Calculated properties

Task: estimate the DFT-LDA result for Zr3O2S in P63/mmc (on the lattice of Zr3C2S).
Answer: N(E) within ~0.4 eV of EF 0.581 states/eV per atom

Task: estimate the r2SCAN meta-GGA result for Sn₂GeSi₉ in P3m1, trigonal (uniaxial [0001] strain of -1.2%).
Answer: N(E) within ~0.4 eV of EF 0.090 states/eV per atom, E_strain 1.860 meV atom⁻¹ and axial stress under uniaxial loading (tensile positive) -2.236 GPa

Q: What does GGA-PBEsol give for TaNb₂V₂ in Cm, monoclinic?
A: The N(E) within ~0.4 eV of EF is 1.463 states/eV per atom, the isotropic shear modulus μ (Hill approximation) is 31.25 GPa, the Young's modulus E in the Hill approximation is 88.86 GPa, the highest Gamma-point phonon wavenumber of the calculated cell is 216.7 cm⁻¹, the mixing enthalpy with respect to I4/m TaNb₄ and I4/m TaV₄ is 44.33 meV atom⁻¹ and the Voigt-Reuss-Hill Poisson ratio ν_VRH is 0.422.

Q: What does r2SCAN meta-GGA give for alpha-chromium metal?
A: The N(E) within ~0.4 eV of EF is 0.670 states/eV per atom, the isotropic shear modulus μ (Hill approximation) is 128.9 GPa, the Young's modulus E in the Hill approximation is 336.1 GPa, the C11 is 550.8 GPa, the C12 is 152.4 GPa and the C44 is 95.62 GPa.
Experimentally, it has a shear modulus of 115 GPa (293 K, isotropic aggregate), a Young's modulus of 279 GPa (293 K), a C11 of 350 GPa (bcc, single crystal, 298 K), a C12 of 68 GPa (bcc, single crystal, 300 K, adiabatic) and a C44 of 99 GPa (bcc, 298 K).

Task: estimate the GGA-PBEsol result for TaNbCo₄Al₆ in I4/mmm, tetragonal (-1% (100) biaxial strain).
Answer: N(E) within ~0.4 eV of EF 0.516 states/eV per atom, E_strain 2.592 meV atom⁻¹ and mean in-plane stress (negative in compression) -3.249 GPa

Task: estimate the r²SCAN+SOC result for MgAg₂Se₄ in I4₁/a, tetragonal (remark: doubtful: the average over energy may be far from the value at the Fermi level itself, and can even change the other way).
Answer: N(E) within ~0.4 eV of EF 0.300 states/eV per atom

Task: estimate the r²SCAN+D3(BJ) result for A15 V₃Sn.
Answer: N(E) within ~0.4 eV of EF 1.259 states/eV per atom

Task: estimate the DFT-LDA result for CoMn in Pm3̄m, cubic.
Answer: N(E) within ~0.4 eV of EF 1.044 states/eV per atom, electron spin polarization in an energy window around EF 63.93 % and maximum atom-resolved spin moment 2.658 μ_B

Q: What does AM05 give for Y4AlGaSi4 in C2/m?
A: The N(E) within ~0.4 eV of EF is 0.483 states/eV per atom and the mixing enthalpy with respect to Immm Y₂AlSi₂ and Immm Y₂GaSi₂ is 1.517 meV atom⁻¹.

Task: estimate the MN15-L result for Zr8AgAuIn2 in C2/m.
Answer: N(E) within ~0.4 eV of EF 0.901 states/eV per atom

Q: What does r2SCAN meta-GGA give for Ba₄Ca₄Ga₃Sn in P1, triclinic?
A: The N(E) within ~0.4 eV of EF is 0.691 states/eV per atom, the highest Gamma-point phonon wavenumber of the calculated cell is 173.8 cm⁻¹ and the mixing enthalpy with respect to C2/m BaCaGa and C2/m BaCaSn is -1.688 meV atom⁻¹.

Q: What does GGA-PBEsol give for Sc₆Sb₂PS₃ in C2/m, monoclinic?
A: The N(E) within ~0.4 eV of EF is 0.416 states/eV per atom and the highest Gamma-point phonon wavenumber of the calculated cell is 319.6 cm⁻¹.

Q: What does MS0 give for epsilon-dititanium nitride?
A: The N(E) within ~0.4 eV of EF is 0.471 states/eV per atom.

Task: estimate the r²SCAN+SOC result for TaNb₂ in P4/mmm, tetragonal.
Answer: N(E) within ~0.4 eV of EF 1.350 states/eV per atom

Task: estimate the r2SCAN meta-GGA result for Sc₄Te₇Se in P1, triclinic.
Answer: N(E) within ~0.4 eV of EF 0.107 states/eV per atom, highest Gamma-point phonon wavenumber of the calculated cell 247.5 cm⁻¹ and mixing enthalpy with respect to C2/m ScSe₂ and C2/m ScTe₂ 19.90 meV atom⁻¹

Q: What does rVV10 give for Au₃Ga₃S₃Te₂Se in P31m, trigonal?
A: The N(E) within ~0.4 eV of EF is 0.413 states/eV per atom, the isotropic shear modulus μ (Hill approximation) is 14.61 GPa, the Young's modulus E in the Hill approximation is 38.35 GPa, the C11 is 77.10 GPa, the C12 is 30.02 GPa and the C13 is 19.08 GPa.

Q: What does HSE06 hybrid DFT give for HfAlB₄ in P6/mmm, hexagonal ((1,1) superlattice)?
A: The N(E) within ~0.4 eV of EF is 0.164 states/eV per atom.

Q: What does DFT-LDA give for In2NSb in P3m1 (on the lattice of In2NAs)?
A: The N(E) within ~0.4 eV of EF is 0.284 states/eV per atom.

Q: What does r2SCAN meta-GGA give for Zr₄Ag₃AuZn₄ in Imm2, orthorhombic?
A: The N(E) within ~0.4 eV of EF is 0.543 states/eV per atom, the highest Gamma-point phonon wavenumber of the calculated cell is 229.3 cm⁻¹ and the mixing enthalpy with respect to P6̄m2 ZrAgZn and P6̄m2 ZrAuZn is -1.166 meV atom⁻¹.

Q: What does vdW-DF2 give for HfTiNi₃W in R3m, rhombohedral?
A: The N(E) within ~0.4 eV of EF is 1.202 states/eV per atom.

Q: What does vdW-DF-C09 give for WIn₂BiO₈ in Cmmm, orthorhombic?
A: The N(E) within ~0.4 eV of EF is 0.135 states/eV per atom.

Task: estimate the AM05 result for HfTiNi2Si8 in P2/m.
Answer: N(E) within ~0.4 eV of EF 0.361 states/eV per atom and mixing enthalpy with respect to R3̄m TiNiSi₄ and R3̄m HfNiSi₄ 6.547 meV atom⁻¹

Q: What does DFT-LDA give for Sc3Zr2TiCo6 in Cmmm (+2.4% biaxial strain in the (001) plane)?
A: The N(E) within ~0.4 eV of EF is 0.924 states/eV per atom, the electron spin polarization in an energy window around EF is 1.68 % and the maximum atom-resolved spin moment is 0.379 μ_B.

Task: estimate the r2SCAN meta-GGA result for Ta₂VAlN₂ in P4/nmm, tetragonal.
Answer: N(E) within ~0.4 eV of EF 0.385 states/eV per atom